Calculated properties

| formula | space group | case | method | remark | result | experiment |
|---|---|---|---|---|---|---|
| AlGaLi₂O₄ | P2/m, #10 | - | r2SCAN | - | ΔHf -2.6 eV atom⁻¹ | - |
| Ag₂GeO₃ | P2₁2₁2₁, #19 | - | HISS | - | calculated bandgap energy Eg from HISS 2.04 eV; calculated excess of the smallest direct bandgap over the fundamental bandgap at the HISS level 0.00 eV | Ag2GeO3 (phase not stated): band gap 1.8 eV |
| V₂ScAgO₇ | P2₁/c, #14 | (1 0 0) face, slab: large | the study of adsorption in HSE06+D4 (starting from r²SCAN's structures) | - | energy of adsorption of OH from the D4-corrected HSE06 hybrid functional 1.82 eV | - |
| V5Ni2Ru | P-4m2 | - | r2SCAN | - | average formation energy E_f for a vacancy set 2.61 eV | - |
| Tl₂Si₂Se₅ | Cmcm, #63 | (1 1 1) face | r2SCAN | - | surface energy per unit area 0.1 J/m² | - |
| MnGd₁₆Si₇O₄₀ | P1, #1 | - | HSE06 | - | calculated band-gap energy 2.9 eV | - |
| FeSc₂ | P1̄, #2 | - | r2SCAN | - | bulk modulus B 69 GPa | - |
| Nd4B4C4TeSe2 | Cmce | - | r²SCAN+rVV10 | - | atomic volume 16 Å³/atom | - |
| Ti₄LaSr₃O₁₂ | Im3̄, #204 | (2 1 0) face | r2SCAN | - | surface energy per unit area 1.6 J/m² | - |
| 2H-NbS2 | P63/mmc | - | optB86b-vdW | - | depth of the highest occupied state below the vacuum level in an isolated layer 6.22 eV; vacuum level offset ΔE_vac between the two sides of an isolated layer 0.00 eV; calculated ΔEg (free-standing 1L − bulk) 0.00 eV; total magnetic moment per area of an isolated single layer 0 μB per nm²; exfoliation energy 29.2 meV/Å^2 | - |
| Cu₂S | Cmcm, #63 | (0 2 1) face | r2SCAN | - | ionization potential 4.8 eV | - |
| AgBa₂Li₃Te₄ | Pmc2₁, #26 | - | HSE06 | - | calculated min. direct gap 2.27 eV; calculated band gap including spin-orbit coupling 2.03 eV | - |
| Sn₃In₈Zn₄MoSb₁₆ | P4̄m2, #115 | (1 0 0) face | r²SCAN+rVV10 | - | surface energy per unit area 0.6 J/m² | - |
| CuCrO4 | Pnma | (021) surface | HSE06, as a correction to r²SCAN+rVV10 | - | ionisation energy calculated with HSE06 8.51 eV; hybrid-functional (HSE06) electron affinity at the most stable facet 5.64 eV | - |
| PbCa₃Se₃S | Pm3̄m, #221 | - | G0W0 with spin-orbit coupling | - | calculated band-gap energy 0.7 eV | - |
| V₂₆Nb₂₇PaC₅₄ | P3̄m1, #164 | - | PBEsol | - | calculated density 7.21 g/cm3; energy above the lowest-energy combination of other phases 104 meV atom⁻¹; Fermi-level density of states 0.43 per eV per atom | - |
| Sn₃Be₂Se₃S₃Br₄ | P2/m, #10 | (0 0 1) face | r2SCAN | - | surface energy per unit area 0.0 J/m² | - |
| Bi₃Se₂S₂ | C2/m, #12 | - | r²SCAN+rVV10 | - | ΔHf -0.3 eV atom⁻¹ | - |
| ordered Zr₀.₂Ti₀.₈N | I4/m, #87 | - | PBEsol | - | bulk modulus B 288 GPa | - |
| Sr16Ca7AlW7SbO48 | P1 | - | r²SCANh, of the electrons alone, at long wavelengths | - | optical refractive index 1.950; birefringence 0.011 | - |
| GaZnIO₆ | P321, #150 | - | HSE06 | - | calculated min. direct gap 3.55 eV; calculated band gap including spin-orbit coupling 3.55 eV | - |
| Bi₂NiBa₅ | Pbam, #55 | (1 0 0) face | RPBE | on (100), next to Ba and Ni | activation barrier Ea for dissociating gaseous N₂ on the surface, calculated with the RPBE functional 0.34 eV; RPBE transition-state energy for N₂ dissociation 0.34 eV; RPBE dissociative adsorption energy of N₂ (adjacent fragments) -1.85 eV | - |
| VTi₈B₁₈ | P6/mmm, #191 | Oᵢ center | r2SCAN | - | E_bind (single O interstitial) -2.28 eV; excess volume of the cell with one added O atom over the pristine cell 11.3 Å^3 | - |
| NiSi | Cmcm, #63 | (0 1 0) face, sites: 2 | RPA, on RPBE's structures | - | CO adsorption energy (RPA) -0.43 eV | - |
| Rh₂MnTh | Fm3̄m, #225 | - | r2SCAN | - | largest site-resolved magnetic moment 4.28 μB; magnetic polarization J 0.72 T; Fermi-level spin polarization magnitude 33 %; energetic preference for ferromagnetism over the lowest-lying alternative ordering 40 meV per magnetic atom | - |
| Hf₃GeN | Cmcm, #63 | (1 3 0) face | r2SCAN | - | surface energy per unit area 1.6 J/m² | - |
| HfMgGd₂O₆ | Ibca, #73 | - | r2SCAN | - | shear modulus 57 GPa; Young modulus 151 GPa | - |
| Tl₃₂BiO₅₆P₁₅ | P3m1, #156 | - | r2SCAN | - | total magnetic moment per atom 0.0 μB per atom | - |
| PdYTe₂ | P3̄m1, #164 | - | r²SCAN+rVV10 | - | atomic volume 28 Å³/atom | - |
| B2 CoZr | Pm3̄m, #221 | no spin | r2SCAN | - | calculated band-gap energy 0.0 eV | - |
| Mo₁₆RuZn₆LiO₅₆ | P1, #1 | - | r2SCAN | - | atomic volume 18 Å³/atom | - |
| CdSrB₂O₅ | P2₁/c, #14 | - | HSE06 | - | calculated min. direct gap 4.90 eV | - |